Computed values

rock-salt KI (100)/orthorhombic GeSe (001) interface by r²SCAN+rVV10 → work of separation 0.169 J/m², shortest distance across 3.40 Å, interface dipole -0.362 eV
P3121 BeF2(10-11) on Pm-3m RbCaF3(100) by r²SCAN+rVV10 → work of separation 1.18 J/m², shortest distance across 1.53 Å, interface dipole 2.94 eV
tetragonal Hf3Si2 (110)/monoclinic MgV2O6 (201) interface by r²SCAN+rVV10 (remark: this method failed a lab check: work of separation) → work of separation 4.86 J/m²
Fm-3m LiBr(100) on I41/amd In2S3(001) by r²SCAN+rVV10 → work of separation 0.544 J/m², shortest distance across 2.54 Å, interface dipole -0.123 eV
P42/mnm IrO2(101) on P63/mmc ZrNi3(10-10) by r²SCAN+rVV10 → work of separation 4.11 J/m², shortest distance across 1.89 Å, contact potential 0.594 eV
fluorite-type HgF2 (111)/hexagonal MoTe2 (0001) interface by r²SCAN+rVV10 → work of separation 0.607 J/m², shortest distance across 2.73 Å, interface dipole 1.23 eV
trigonal TiTe2 (0001)/cubic KCl (100) interface by r²SCAN+rVV10 (remark: this method failed a lab check: work of separation) → work of separation 0.227 J/m²
Pmc21 ScAlN2(010) [wurtzite (10-10)] on Fd-3m C(100) by r²SCAN+rVV10 → work of separation 2.75 J/m², shortest distance across 1.52 Å, interface dipole -3.43 eV
rhombohedral PdCoO2 (0001)/trirutile Bi2MgO6 (101) interface by r²SCAN+rVV10 (remark: this method failed a lab check: work of separation) → work of separation 3.60 J/m²
cubic BaSe (100)/trigonal SrMg2Bi2 (10-11) interface by r²SCAN+rVV10 → work of separation 0.698 J/m², shortest distance across 2.67 Å, interface dipole -0.954 eV
cubic GaAs (100)/cubic YN (100) interface by r²SCAN+rVV10 → work of separation 1.16 J/m², shortest distance across 1.98 Å, interface dipole 1.83 eV
hexagonal InGaO3 (0001)/trigonal La2O3 (0001) interface by r²SCAN+rVV10 → work of separation 1.27 J/m², shortest distance across 1.83 Å, interface dipole -0.520 eV
cubic RhSi (100)/cubic BaSnO3 (100) interface by r²SCAN+rVV10 (remark: this method failed a lab check: work of separation) → work of separation 1.62 J/m²
cubic FeCo (110)/cubic LiBr (100) interface by r²SCAN+rVV10 (remark: this method failed a lab check: work of separation) → work of separation 0.555 J/m²
Fm-3m SrS(100) on Pnma LaAsTe(101) by r²SCAN+rVV10 → work of separation 0.591 J/m², shortest distance across 2.88 Å, interface dipole -0.723 eV
orthorhombic SrCO3 (100)/tetragonal SrAu2O4 (110) interface, coincidence cell 2 by r²SCAN+rVV10 → work of separation 1.11 J/m², shortest distance across 2.03 Å, interface dipole -1.08 eV
rhombohedral RbLuO2 (10-14)/rhombohedral RbTmS2 (10-14) interface by r²SCAN+rVV10 → work of separation 0.627 J/m², shortest distance across 2.13 Å, interface dipole -1.62 eV
Fm-3m KF(100) on Fm-3m MgO(100) by r²SCAN+rVV10 → work of separation 0.329 J/m², shortest distance across 2.15 Å, interface dipole -1.43 eV
Fm-3m Ca(111) on I4/mmm In(101) by r²SCAN+rVV10 → work of separation 1.54 J/m², shortest distance across 3.11 Å, contact potential -0.767 eV
tetragonal SnO2 (101)/hexagonal InGaO3 (0001) interface, coincidence cell 2 by r²SCAN+rVV10 → work of separation 1.97 J/m², shortest distance across 1.91 Å, interface dipole 0.432 eV
bcc K (100)/cubic Pd3Sn (100) interface by r²SCAN+rVV10 → work of separation 1.41 J/m², shortest distance across 3.09 Å, contact potential -2.83 eV
I4/mmm VNi3(001) on I4/mmm TiAl3(001) by r²SCAN+rVV10 → work of separation 4.81 J/m², shortest distance across 2.34 Å, contact potential 0.252 eV
tetragonal GeO2 (101)/rhombohedral MgTiO3 (0001) interface by r²SCAN+rVV10 → work of separation 0.877 J/m², shortest distance across 2.05 Å, interface dipole -0.163 eV
cubic TmAu (100)/orthorhombic TiSi (210) interface by r²SCAN+rVV10 → work of separation 2.54 J/m², shortest distance across 2.71 Å, contact potential -0.781 eV